formula & method & in-plane lattice constant [Å] \\
\hline
free-standing pristine monolayer 1H-MoS2 & r²SCAN+rVV10 & 3.176 \\